Computed values

formula	system	method	remark	result
aminated monoclinic HfO2(001), with 3.8 bridging NH2 and 3.8 bridging OH per nm²	surface N atom (bonded to 2 H, and to C of the adsorbate; donating an H bond to O; 1.7 Å above the adsorbate-free surface's top heavy atom) beside reacted W(CO)6 (turned into C6H2NO6W (with NH2 from the slab, on Hf)), coverage 0.95 per nm²	HSE06 ΔSCF on r2SCAN+rVV10 geometries	its lab check passed, but had no case like this; the surface is metastable, as it has a lower form; other products may be lower	core-level N 1s binding energy (from the vacuum level of the adsorbate-free surface, calibrated to one measured line) 404.33 eV
bare (0001) β-Si<sub>3</sub>N<sub>4</sub>	N atom (bonded to 2 C and Sn, and to Si of the surface; one of 2 alike) of intact adsorbed Sn(NMe2)4, θ = 0.67 nm⁻²	PBEsol ΔSCF on r2SCAN+rVV10 geometries	its lab check passed, but had no case like this; the surface is metastable, as it has a lower form	core-level N 1s binding energy (from the vacuum level of the adsorbate-free surface, calibrated to one measured line) 405.16 eV; core-level N 1s binding-energy shift (relative to the substrate's own line) 2.35 eV
TiN(111) with a complete O monolayer at the would-be N positions and 1/3 ML of H bound to O	N atom (in C8H27HfN4; bonded to H, 2 C and Hf; donating an H bond to O; one of 3 alike) of reacted Hf(NMe2)4 (turned into C8H27HfN4 (with H3 from the slab, on O)), θ = 0.62 nm⁻²	RPBE ΔSCF on r2SCAN+rVV10 geometries	its lab check passed, but had no case like this; an idealized termination; other products may be lower; the hole is probably overscreened in this small cell	core-level N 1s binding energy (from the Fermi level, calibrated to one measured line) 400.96 eV; core-level N 1s binding-energy shift (relative to the substrate's own line) 3.74 eV
a-SiO<sub>2</sub> with F coverage of 4.1 nm⁻²	N atom (bonded to 2 C and Mo) of intact adsorbed Mo(NtBu)2(NMe2)2, θ = 0.69 nm⁻²	r2SCAN ΔSCF on r2SCAN+rVV10 geometries	its lab check passed, but had no case like this; one small patch, and a learned potential made the glass; the surface is metastable, as it has a lower form	core-level N 1s binding energy (from the vacuum level of the adsorbate-free surface, calibrated to one measured line) 403.94 eV
hydroxylated w-ZnO(0001) with a bridging OH coverage of 5.6 nm⁻²	N atom (in C5H15N2Sn; bonded to 2 C and Sn, and to Zn of the surface) of the adsorbed product of the step O-H* + SnMe(NMe2)3 → O-SnMe(NMe2)2* + HNMe2, θ = 0.92 nm⁻²	PBEsol ΔSCF on r2SCAN+rVV10 geometries	its lab check passed, but had no case like this; the slab has an unscreened polarization field; the slab's own field lowers the top's lines by roughly 0.2 eV against the substrate's; the product may have lower forms	core-level N 1s binding energy (from the vacuum level of the adsorbate-free surface, calibrated to one measured line) 401.60 eV
bilayer model 2 of a-SiO<sub>2</sub> on top of a-InGaZnO<sub>4</sub>	added N atom (bonded to 2 Si at 1.67 to 1.69 Å and 1 In at 2.13 Å; 1.7 Å into the amorphous SiO2 from the interface) at an O vacancy with added N (charge -1; 1.7 Å into the amorphous SiO2 from the interface) in a stack	PBEsol ΔSCF on HSE06 geometries	atoms' shifts narrowly missed their lab check; one small model of the interface	core-level N 1s binding energy (from the valence band maximum of amorphous InGaZnO4, calibrated to one measured line) 394.93 eV
clean Ru(0001)	N atom (bonded to 2 C and W, and to Ru of the surface) of intact adsorbed W(NtBu)2(NMe2)2, θ = 0.63 nm⁻²	PBEsol ΔSCF on r2SCAN+rVV10 geometries	its lab check passed, but had no case like this; partly dissociated, with a bond stretched by over 18%; at best metastable, as a reacted form is lower	core-level N 1s binding energy (from the Fermi level, calibrated to one measured line) 398.25 eV
clean Cu(111)	N atom (bonded to 2 H and N, and to Cu of the surface) of intact adsorbed tBuNHNH2, θ = 1.14 nm⁻²	RPBE ΔSCF on r2SCAN+rVV10 geometries	its lab check passed, but had no case like this	core-level N 1s binding energy (from the Fermi level, calibrated to one measured line) 400.80 eV
bare (100)-oriented silicon surface with asymmetric dimers in a primitive (2×2) pattern	N atom (in C4H12NSi; bonded to 2 C and Si, and to Si of the surface) of reacted SiH2(NEt2)2 (split into C4H12NSi (on Si) and C4H10N (on Si)), θ = 0.42 nm⁻²	r2SCAN ΔSCF on r2SCAN+rVV10 geometries	its lab check passed, but had no case like this; other products may be lower	core-level N 1s binding energy (from the vacuum level of the adsorbate-free surface, calibrated to one measured line) 405.12 eV
H-terminated Si<sub>0.5</sub>Ge<sub>0.5</sub>(100)-(2×1) (one H per dimer atom)	N atom (bonded to H, and to Si of the surface) of intact adsorbed NH, θ = 0.82 nm⁻²	PBEsol ΔSCF on r2SCAN+rVV10 geometries	one random arrangement of the alloy; at best metastable, as a reacted form is lower; a bond of the surface opens	core-level N 1s binding energy (from the vacuum level of the adsorbate-free surface, calibrated to one measured line) 400.68 eV
a-Al<sub>2</sub>O<sub>3</sub> functionalized with OH at 7.2 groups/nm²	N atom (bonded to 2 C and Zr, and to Al of the surface) of intact adsorbed ZrCp(NMe2)3, θ = 0.45 nm⁻²	PBEsol ΔSCF on r2SCAN+rVV10 geometries	its lab check passed, but had no case like this; one small patch, and a learned potential made the glass; the surface is metastable, as it has a lower form; at best metastable, as a reacted form is lower; a bond of the surface opens	core-level N 1s binding energy (from the vacuum level of the adsorbate-free surface, calibrated to one measured line) 403.69 eV
pristine GaN(10-10)	surface N atom (bonded to 3 Ga, and to Hf of the adsorbate; 0.1 Å below the adsorbate-free surface's top heavy atom; one of 2 alike) beside intact adsorbed HfCl4, θ = 1.01 nm⁻²	r2SCAN ΔSCF on r2SCAN+rVV10 geometries	its lab check passed, but had no case like this	core-level N 1s binding energy (from the vacuum level of the adsorbate-free surface, calibrated to one measured line) 401.76 eV; core-level N 1s binding-energy shift (relative to the substrate's own line) -0.03 eV; initial-state part of the N 1s shift (relative to the substrate's own line) -0.10 eV; final-state (screening) part of the N 1s shift (relative to the substrate's own line) 0.07 eV
pristine AlN(10-10)	surface N atom (bonded to 3 Al, and to Hf of the adsorbate; 0.1 Å above the adsorbate-free surface's top heavy atom) beside intact adsorbed Hf(NMe2)4, θ = 0.59 nm⁻²	HSE06 ΔSCF on r2SCAN+rVV10 geometries	its lab check passed, but had no case like this; partly dissociated, with a bond stretched by over 18%	core-level N 1s binding energy (from the vacuum level of the adsorbate-free surface, calibrated to one measured line) 401.49 eV; core-level N 1s binding-energy shift (relative to the substrate's own line) 0.37 eV
clean c-TaN(100) with a distorted structure	N atom (bonded to 2 C and Ta; one of 3 alike) of intact adsorbed Ta(NMe2)5, θ = 0.65 nm⁻²	RPBE ΔSCF on r2SCAN+rVV10 geometries	its lab check passed, but had no case like this; the thin slab distorts; the surface is metastable, as it has a lower form; partly dissociated, with a bond stretched by over 18%; the slab is probably too thin, so it may be 0.4 eV off; the hole is probably overscreened in this small cell; a charge-transfer final state, so the main line may lie higher	core-level N 1s binding energy (from the Fermi level, calibrated to one measured line) 398.64 eV; core-level N 1s binding-energy shift (relative to the substrate's own line) 0.19 eV
clean NiSi(010) slab (Miller indices referred to the Pnma cell with b shortest)	N atom (bonded to 2 C and Si, and to Si of the surface) of intact adsorbed SiH2(NEt2)2, θ = 0.44 nm⁻²	r2SCAN ΔSCF on r2SCAN+rVV10 geometries	its lab check passed, but had no case like this; the thin slab distorts; the surface is metastable, as it has a lower form	core-level N 1s binding energy (from the Fermi level, calibrated to one measured line) 399.66 eV
bare Ge(100), with buckled dimers (p(2×2))	N atom (in H3N2; bonded to 2 H and N, and to Ge of the surface) of the adsorbed product of the step N2H4 → NHNH2* + H* (N2H4 dissociates at a bond to H), coverage 0.78 per nm²	PBEsol ΔSCF on r2SCAN+rVV10 geometries	the product may have lower forms	core-level N 1s binding energy (from the vacuum level of the adsorbate-free surface, calibrated to one measured line) 405.97 eV
bare (010) β-Ga<sub>2</sub>O<sub>3</sub>	N atom (bonded to 2 C and Hf) of intact adsorbed Hf(NMe2)4, θ = 0.73 nm⁻²	r2SCAN ΔSCF on r2SCAN+rVV10 geometries	its lab check passed, but had no case like this; the surface is metastable, as it has a lower form; partly dissociated, with a bond stretched by over 18%; a bond of the surface opens	core-level N 1s binding energy (from the vacuum level of the adsorbate-free surface, calibrated to one measured line) 403.62 eV